Computed values

r2SCAN+D3(BJ)-ATM run on In5Al3P3As5 (space group Pm), neutral As-on-P antisite (next to 3 Al and 1 In), 32-atom cell finished: calculated widest gap near the Fermi level = 1.300 eV, calculated gap between filled and empty levels = 1.300 eV
HSE06 run on Al3CoPd2 (space group P4/mmm), (110) surface, film thickness 4.1 Å finished: density of states within about 0.2 eV of the Fermi level = 0.178 states/eV per atom, spin polarisation near the Fermi level = 25.09 %, largest spin moment on one atom = 1.844 μB
HSE06 run on CoCu2 (space group P-6m2), (11-20) surface, film thickness 6.2 Å finished: net magnetic moment = 0.65 μB/atom
PBEsol run on Ca3NTe (space group R-3m), Br atom occupying a Te lattice site (BrTe), 1 out of 7 finished: density of states within about 0.4 eV of the Fermi level = 0.433 states/eV per atom
HSE06 run on half-Heusler BiPdYb, neutral Yb-on-Bi antisite defect (YbBi), vs. pure elements, 24 atoms/cell (remark: doubtful: it includes the strain energy of another functional's geometry) finished: formation energy = 0.96 eV
r2SCAN run on Ca6NSSn2 (space group Fm-3m), In atom occupying a Sn lattice site (InSn), 1 out of 8 finished: lattice constant a = 10.19 Å, mean distance from the doped site to its 12 nearest neighbours = 3.674 Å, change in volume per atom = 0.394 %
mTASK run on Al3Mg2Rh (space group P63/mmc), (10-10) surface, film thickness 13.6 Å finished: density of states within about 0.2 eV of the Fermi level = 0.360 states/eV per atom
HSE06 run on Cu3O6Sr2Y (space group P4/mmm), (101) surface, film thickness 10.7 Å (remark: doubtful) finished: work function = 3.75 eV
HSE06 run on CaITeTl, S atom occupying an I lattice site (SI) in a sheet, 1 out of 9 finished: substitution energy = 1.85 eV
HSE06 run on Fe3Ni8 (space group C2/m), (110) surface, film thickness 9.5 Å (remark: doubtful: the cells may be in different spin or electronic states, so their differences needn't come from the stated change) finished: net magnetic moment = 1.46 μB/atom
PBEsol run on AlCu2Hf (space group P63/mmc), neutral Al-on-Hf antisite defect (AlHf), vs. pure elements, 32 atoms/cell finished: formation energy = 1.28 eV
PBEsol run on In3S6Sc (space group P21/m), (010) surface, film thickness 3.8 Å finished: electron affinity = 4.78 eV
HSE06 run on NiAl5 (space group P4/mmm), (110) surface, 3.9 Å film (remark: doubtful: it includes the strain energy of another functional's geometry) finished: surface energy = 1.29 J/m2
rev-vdW-DF2 run on Ge2MoSi6W3 (space group Pm), neutral vacancy on the Si sublattice (VSi) (next to 2 Ge, 3 Si and 5 W), simulation box of 24 atoms finished: density of states within about 0.4 eV of the Fermi level = 0.364 states/eV per atom
LDA run on C2Hf7N5 (space group I4/mmm), Ti atom occupying a Hf lattice site (TiHf) (site 3 of 4), 14.3% Ti-doped finished: density of states within about 0.4 eV of the Fermi level = 0.264 states/eV per atom
PBEsol run on β-Al2TiO5 (space group Cmcm), Ru substituting for Al, 1 in 12 (remark: doubtful) finished: calculated widest gap near the Fermi level = 1.453 eV
HSE03 run on Cu3Al (space group I4/mmm), Pd substituting for Cu (site 2 of 2), 4.17% Pd finished: density of states within about 0.4 eV of the Fermi level = 0.239 states/eV per atom
mBEEF run on Ca2IrLa (space group Pnma) (remark: doubtful: it includes the strain energy of another functional's geometry) finished: formation energy = -0.37 eV/atom
vdW-DF-cx run on AsSc4Se4 (space group I4/m), (110) surface, film thickness 18.0 Å finished: calculated band gap = 0.00 eV
PET-OMat-S (machine-learned potential) run on BaHfS3 (space group Pnma), (001) surface, 6.9 Å film (remark: doubtful: the cells may differ in a second way, such as a distortion that only some of them made, so their differences needn't come from the stated change) finished: surface energy = 0.44 J/m2
PBEsol+DMFT run on CoCuPdPt (space group P4mm), Ni atom occupying a Co lattice site (NiCo), 1 out of 8 finished: largest lasting moment of a d shell in the paramagnet = 1.783 μB, largest instantaneous moment of a d shell = 1.968 μB
HSE06 run on K2PbSSe (space group P21/m), (010) surface, film thickness 6.5 Å finished: mean distance to the nearest neighbour = 2.808 Å, distance between the film's outermost nuclei = 5.933 Å, shortest distance between two atoms = 2.506 Å
PBEsol run on CuNb2Si2 (space group Immm), (010) surface, film thickness 12.9 Å finished: surface energy = 2.38 J/m2
PBEsol run on In2Sn7 (space group P-31m), (0001) surface, film thickness 8.6 Å finished: mean distance to the nearest neighbour = 3.235 Å, distance between the film's outermost nuclei = 5.244 Å, shortest distance between two atoms = 3.234 Å